Computed values

* bare Si(100) slab with p(2×2) dimer buckling, O atom (bonded to C, and to Si of the surface) of intact adsorbed HCOOH, coverage 0.85 per nm²: HSE06 ΔSCF on r2SCAN+rVV10 geometries (remark: at best metastable, as a reacted form is lower) O 1s core ionization energy (relative to the vacuum level of the surface with no adsorbate, calibrated using one experimental peak) 535.89 eV
* free-standing (111) slab of monoclinic (P21/c) HfO<sub>2</sub> with 5 cation layers, with 1 H2O taken up on each face per 49 Å² cell: LDA on r2SCAN+rVV10 geometries (remark: not checked against measurements; sensitive to the arrangement of H) magnitude of the vacuum-level step across the film 0.00 eV
* HCOOH adsorbed on hydroxylated bixbyite Y2O3(111), with 3.1 bridging OH per nm², coverage 0.52 per nm², intact: r2SCAN+rVV10 (remark: not checked against measurements; at best metastable, as a reacted form is lower in r2SCAN+rVV10) binding energy to the surface (negative if bound) -1.54 eV
* OH-covered monoclinic ZrO<sub>2</sub>(-111) (2.3 terminal OH nm⁻², 2.3 bridging OH nm⁻², 2.3 H<sub>2</sub>O nm⁻²), band of the free O-H stretch of hydrogen-bonded OH2 bonded to Zr (3 modes per cell), 1.3 nm² cell: DFT-PBEsol d<sub>avg</sub> of the bonds involved in the stretching mode 0.978 Å
* wurtzite Al0.83Sc0.17N with O on 12.5% of the anion sites and compensating vacancies on 4.17% of the cation sites, stress-free, one quasi-random Al38Sc8N42O6 cell: DFT-r2SCAN longitudinal bulk acoustic wave velocity along the c axis, open circuit 9.48 km s⁻¹
* reaction of the HF<sub>2</sub>⁻ anion with TaO(OH)<sub>2</sub>–OTaO(OH)<sub>2</sub> (model compound for Ta<sub>2</sub>O<sub>5</sub>) that cleaves the Ta–O linkage in water, 3 further explicit waters, etchant at 1 mol/L, a path on which the metal first binds the new group: LC-ωPBE-D3(BJ)/SMD//B3LYP-D4 (remark: this method missed its lab check; rough, as its top isn't a saddle; the metal has fewer neighbors than in many solids, so may react far more easily than its film; the metal may hold too few waters; ωB97M-V's barriers on metals are below measured ones; forms with a further bridge, which can be much lower, were left out) ΔG‡ at 25 °C (maximum rise in G from the reactants or any prior minimum) 86.2 kJ mol⁻¹, lg(k/s⁻¹) per bond from Eyring theory at 25 °C and c(etchant) = 1 mol/L -2.3
* a-InGaZnO<sub>4</sub> at a low density of 5.53 g/cm³, In atom (bonded to 5 O; to 6 O without the defect; 2.58 Å from the defect) at an O vacancy holding two H (charge +2; as one H on metal and a hydroxyl; the missing O was bonded to 2 In, 1 Ga and 1 Zn; nearest metals Ga at 1.7 Å, Zn at 2.0 Å, In at 2.6 Å, In at 2.9 Å and Ga at 3.1 Å): DFT-r2SCAN (remark: such values missed their lab check, which had only other elements; a learned potential made the glass) C_Q(¹¹⁵In) 170 MHz, electric-field-gradient (EFG) asymmetry η 0.31
* Os2Al3 in I4/mmm: RPBE (remark: not checked against measurements) combined area of the spin-up and spin-down Fermi surfaces 19.2 Å⁻², average Fermi velocity 5.76 ×10⁵ m/s, density of states at the Fermi level 0.348 states/(eV atom)
* clean TiN(100), reaction Ru(tmm)(CO)3 → Ru(tmm)(CO)2* + CO* (Ru(tmm)(CO)3 = tricarbonyl(trimethylenemethane)ruthenium) at a full inhibitor layer of benzotriazole (bound by benzotriazole → C6H4N3* + ½ H2; 5.0 per nm²), less one molecule per cell,, 1.78 nm² cell, gas at 10 Pa: transition-state theory on rev-vdW-DF2//r2SCAN+rVV10 (remark: not checked against measurements; a higher saddle may lie on the way; from a constrained structure, not a true saddle; with estimated vibrations) Arrhenius activation energy referenced to the adsorbed state at 250 °C 3.32 eV, log10 of the forward rate constant from the adsorbed state (s⁻¹) at 250 °C -20.7, log k<sub>b</sub> (base 10, backward reaction, s⁻¹) at 250 °C -0.1, log10 of the forward rate per site in s⁻¹ at 250 °C, ignoring the reverse reaction -31.5
* amorphous oxide with a metal composition of In:Ga:Zn = 2:2:1, Zn atom (bonded to 5 O at 2.01 to 2.28 Å), defect-free, quenched sample 2: LAK on r2SCAN geometries (remark: such values missed their lab check; a learned potential made the glass) zinc-67 quadrupolar coupling C_Q -14.7 MHz
* non-crystalline SiO<sub>2</sub> with 4.1 surface OH groups per square nanometer, reaction [C2H3O2]* + Ru(cymene)(chd) → [C2H3O2]Ru(cymene)* + chd (Ru(cymene)(chd) = (1,3-cyclohexadiene)(p-cymene)ruthenium) at a full inhibitor layer of acetic acid (bound by AcOH + OH* → C2H3O2* + H2O; 3.4 per nm²), 1.45 nm² cell, gas at 10 Pa: transition-state theory on r2SCAN+rVV10 (remark: not checked against measurements; from a constrained structure, not a true saddle; one patch of a glass that a learned potential made; the products lie above the transition state; the slab has a lower form; with estimated vibrations) log10 of the net turnover frequency in s⁻¹ at 150 °C, neglecting competing reactions -33.5, log10 of the net turnover frequency in s⁻¹ at 250 °C, neglecting competing reactions -27.1, log10 of the net turnover frequency in s⁻¹ at 350 °C, neglecting competing reactions -22.8
* TaN in P-6m2, O trapped at a vacancy of N, O next to 6 Ta and 8 N: RPBE on rescaled r2SCAN geometries (remark: not checked against measurements) E<sub>b</sub> of interstitial O to the vacancy (no ZPE, E<sub>b</sub> > 0 for attraction) 5.36 eV, energy released when the vacancy captures an interstitial O atom (positive if exothermic, with r²SCAN zero-point correction) 5.41 eV
* the reaction CH3CH2CH3* → CH3CH2CH2* + H* on Ru(0001): harmonic transition-state theory on rev-vdW-DF2 (remark: this method missed its lab check on barriers) log10 of the forward rate constant in s⁻¹ at 200 °C 6.9, log10 of the forward rate constant in s⁻¹ at 300 °C 7.9, log10 of the forward rate constant in s⁻¹ at 400 °C 8.5, base-10 logarithm of the per-site reverse rate constant in s⁻¹ at 300 °C and unit coverages 5.6, log10 of the reaction probability per gas-surface collision at 300 °C -3.8
* Be–Pd pair (neutral atoms, isolated), lowest electronic state found, head-on collision, by centre-of-mass energy: scalar-relativistic Hartree-Fock (remark: not checked against measurements) r<sub>min</sub>(E = 1 eV) 1.520 Å, r<sub>min</sub>(E = 3 eV) 1.400 Å, r<sub>min</sub>(E = 10 eV) 1.205 Å, r<sub>min</sub>(E = 30 eV) 0.999 Å, r<sub>min</sub>(E = 100 eV) 0.766 Å, r<sub>min</sub>(E = 300 eV) 0.550 Å
* wurtzite ZnO in P63mc, vacancy on O's site, charge +2: DFT-HSE06 (remark: a lower structure may have been missed; this charge state may not be the stable one) radial distance r from the vacancy site to each of the 3 nearest Zn atoms 2.41 Å, vacancy–Zn distance (4th nearest Zn atom) 2.51 Å
* Nb in Im-3m, free-standing 2.35 nm thick (110) film, 10 atomic layers, 300 K, current along [001]: DFT-r2SCAN (remark: not checked against measurements) G<sub>ball</sub>/W (ΔE<sub>F</sub> = -0.2 eV) 54.2 G₀/nm, G<sub>ball</sub>/W (ΔE<sub>F</sub> = -0.1 eV) 53.7 G₀/nm, G<sub>ball</sub>/W (ΔE<sub>F</sub> = +0.1 eV) 48.5 G₀/nm, G<sub>ball</sub>/W (ΔE<sub>F</sub> = +0.2 eV) 45.3 G₀/nm